Calculated properties

According to DFT-HSE06, trigonal Sr$_{2}$CdZnO$_{2}$Se$_{2}$ (P3m1, #156) (on the lattice of Sr2CdZnO2S2) has a mean distance to the nearest neighbour of 2.224 Å and a mean distance from the Se site to its 3 nearest neighbours of 2.534 Å. According to DFT-r2SCAN, orthorhombic MnFeCo$_{3}$Ni$_{3}$ (Cccm, #66) (+2% biaxial strain in the (001) plane, other dimensions held) has a mean distance to the nearest neighbour of 2.510 Å, a shortest distance from Fe to its first shell of neighbours of 2.507 Å and a longest distance from Fe to its first shell of neighbours of 2.546 Å. According to DFT-PBEsol, Ir12Co2Ni (I4/m) (+1.6% biaxial strain in the (001) plane, other dimensions held) has a mean distance to the nearest neighbour of 2.671 Å, a shortest distance from Ir to its first shell of neighbours of 2.664 Å and a longest distance from Ir to its first shell of neighbours of 2.756 Å. At the DFT-r2SCAN level, orthorhombic TiPt$_{3}$Li$_{2}$ (Cmmm, #65) (on the lattice of TiPt3Au2) shows a mean distance to the nearest neighbour of 2.773 Å and a mean distance from the Li site to its 12 nearest neighbours of 2.818 Å. According to DFT-r2SCAN, monoclinic SnY4SbS2 (P2/m) ((010)-plane biaxial strain: -2.4%, cell clamped out of plane) has a mean distance to the nearest neighbour of 2.841 Å, a shortest distance from S to its first shell of neighbours of 2.793 Å and a longest distance from S to its first shell of neighbours of 2.856 Å. According to DFT-PBEsol, Rh2CoGe (I4/mmm) (on the lattice of Rh2CoSn) has a mean distance to the nearest neighbour of 2.679 Å and a mean distance from the Ge site to its 12 nearest neighbours of 2.728 Å. According to DFT-r2SCAN, tetragonal CaLaSe$_{2}$ (P4/mmm, #123) (+1.5% biaxial strain in the (001) plane, other dimensions held) has a mean distance to the nearest neighbour of 3.022 Å, a shortest distance from Ca to its first shell of neighbours of 3.022 Å and a longest distance from Ca to its first shell of neighbours of 3.061 Å. At the r2SCAN+D3(BJ) level, trigonal BiAs$_{2}$Te$_{3}$ (P$\bar{3}$m1, #164) (+2.4% shear strain between [1-100] and [0001]) shows a mean distance to the nearest neighbour of 2.896 Å, a shortest distance from Te to its first shell of neighbours of 2.834 Å and a longest distance from Te to its first shell of neighbours of 3.234 Å. At the DFT-PBEsol level, hexagonal Mg$_{2}$CdBN$_{3}$ (P6$_{3}$/mmc, #194) (on the lattice of Mg2ZnBN3) shows a mean distance to the nearest neighbour of 1.739 Å and a mean distance from the Cd site to its 3 nearest neighbours of 1.984 Å. According to DFT-PBEsol, monoclinic In$_{2}$TaNbO$_{8}$ (P2, #3) (+2.4% biaxial strain in the (010) plane, other dimensions held) has a mean distance to the nearest neighbour of 1.984 Å, a shortest distance from Ta to its first shell of neighbours of 1.920 Å and a longest distance from Ta to its first shell of neighbours of 2.132 Å. According to DFT-r2SCAN, cubic NaRhAs (P2$_{1}$3, #198) (on the lattice of SrRhAs) has a mean distance to the nearest neighbour of 2.583 Å and a mean distance from the Na site to its 8 nearest neighbours of 3.346 Å. According to DFT-r2SCAN, cubic CaCu (Pm$\bar{3}$m, #221) (on the lattice of CaZn) has a mean distance to the nearest neighbour of 3.163 Å and a mean distance from the Cu site to its 8 nearest neighbours of 3.163 Å. According to DFT-r2SCAN, a sheet of NbMoTe$_{4}$ has a mean distance to the nearest neighbour of 2.773 Å, a height between the outermost atoms of 4.231 Å, a lattice constant a of 3.369 Å, a lattice constant b of 6.564 Å and a mean distance from the Nb site to its 8 nearest neighbours of 2.863 Å. At the DFT-r2SCAN level, orthorhombic YRuIr (Imma, #74) (-3.6% biaxial strain in the (001) plane, other dimensions held) shows a mean distance to the nearest neighbour of 2.687 Å, a shortest distance from Ru to its first shell of neighbours of 2.488 Å and a longest distance from Ru to its first shell of neighbours of 2.627 Å. At the DFT-PBEsol level, cubic SnZn$_{3}$ (Pm$\bar{3}$m, #221) (on the lattice of SnNi3) shows a mean distance to the nearest neighbour of 2.600 Å and a mean distance from the Zn site to its 12 nearest neighbours of 2.600 Å. According to DFT-r2SCAN, monoclinic Pd$_{4}$Ag$_{5}$ (C2/m, #12) (+1.5% biaxial strain in the (001) plane, other dimensions held) has a mean distance to the nearest neighbour of 2.825 Å, a shortest distance from Ag to its first shell of neighbours of 2.804 Å and a longest distance from Ag to its first shell of neighbours of 2.900 Å.